First-principles data

Au1 Ga3 Sc4(110) surface (P4/mmm), 7.1 Å film by HSE06 => theoretical band gap 0.00 eV
Ca1 La4 Mg1 S1 Se5 (Pm) by r2SCAN => N(E) within ~0.4 eV of EF 0.384 states/eV per atom, energy relative to the composition-weighted average of CaMgLa4S6 and CaMgLa4Se6 in their P2/m forms 14.87 meV/atom
Al4 Cu1 Ru3 (Pmmm) by r2SCAN+rVV10+SOC => N(E) within ~0.4 eV of EF 0.281 states/eV per atom
La5 Se4 Tl1 (I4/m) by r2SCAN => E_f -1.93 eV per atom
Ni1 Pd1 Pt10 (Cm) by PBEsol (remark: doubtful: the cells may differ in a second way, such as a distortion that only some of them made, so their differences needn't come from the stated change) => energy relative to the composition-weighted average of Pt5Ni and Pt5Pd in their Amm2 forms 18.97 meV/atom
La2PtPd3Al4 (P-4m2), Ga substituting for Al (site 2 of 3), 1 in 16 by r2SCAN-L (remark: doubtful: it includes the strain energy of another functional's geometry) => substitution energy E_sub 0.09 eV
Ca1 Cu2 Ge2 Sc1 (P-3m1), neutral Cu-on-Sc antisite (CuSc), 24-atom cell by HSE06 => N(E) within ~0.4 eV of EF 0.302 states/eV per atom
LiVSi2O6 clinopyroxene(001) surface (C2/c), 4.9 Å film by PBEsol => valence band maximum below the vacuum level 4.74 eV
Rh6CoPt2, (100) film, about 11 Å thick (on the ordered crystal's own axes), with Ir for the outermost Rh by HSE06 (remark: doubtful: the cells may be in different spin or electronic states, so their differences needn't come from the stated change) => net magnetic moment μ 1.14 μ_B/atom
F6 Mo1 Zn1, sheet by r2SCAN+rVV10 => largest single-site spin moment (m_max) 1.259 μB
Ga1 Ni1 Ta1 (P31m), Sn dopant on a Ga site (SnGa), 1 in 9 by LDA (remark: doubtful: it includes the strain energy of another functional's geometry) => substitution energy E_sub 1.01 eV
Co3 Si1 (Pmmn) by r2SCAN => theoretical band gap 0.00 eV; vs expt.: Co3 Si1 (phase not stated): band gap 0 eV (metallic, no gap)
In4Ga4As3Sb5 (P1), S substituting for As (site 2 of 2), 1 in 6 by PET-OMat-S+D3(BJ) (machine-learned potential) => substitution energy E_sub -0.45 eV
In2PSb (C2), (100) surface, 17.5 Å film by r2SCAN+D3(BJ)-ATM+SOC => valence band maximum below the vacuum level 4.88 eV
Ga2Al2PAs3 (Pmm2), neutral Ga vacancy (next to 2 As and 2 P), 32-atom cell, from the pure elements by SevenNet-0 (machine-learned potential) => ΔEf 2.51 eV
Au1 C2 Mn4 Si1 (P-6m2), neutral Si-on-Au antisite (SiAu), 32-atom cell by PBEsol+DMFT => maximum PM-phase persistent d-shell moment 2.426 μB, largest instantaneous d-electron local moment 2.875 μB